Calculated properties

Crystal, Theory, d_min(adatom–Ir) at the saddle point of the lowest-energy hopping path [Å], "Adatom height at the transition state of the easiest hop, relative to the clean surface's outermost atom [Å]", Bader charge at the transition state of the lowest-barrier hop [e], Magnitude of the adatom's Hirshfeld spin moment at the transition state of the lowest-barrier hop [μ_B]
Mg adatom on Ir(111), r²SCAN+rVV10, 2.53, 2.10, 1.39, 0.00